Calculated properties

At the r2SCAN0 level, Er$_6$AuAl$_5$O$_{18}$ (space group No. 4) (no spin) shows a formation energy from the elements of -3.4 eV atom⁻¹.